CuKCsAs [P21/m]
functional: r²SCAN+rVV10
nearest neighbours (Cu–As): 2.32 Å
nearest neighbours (K–As): 3.33 Å
nearest neighbours (Cs–Cu): 3.54 Å

OsLaSr2O6 [P21/c]
functional: r²SCAN
quadrupole coupling size (La): 18.4 MHz
highest NQR line (La): 3.85 MHz

La2Mg3Ag2 [C2/m]
functional: r²SCAN
states at the Fermi level: 0.64 per eV per atom

SrMn3O13P3 [P21/m]
functional: r²SCAN+U
elastic constant (C11): 79.3 GPa
elastic constant (C12): 64.4 GPa
elastic constant (C13): 46.5 GPa
elastic constant (C22): 266 GPa
elastic constant (C23): 64.9 GPa
elastic constant (C33): 199 GPa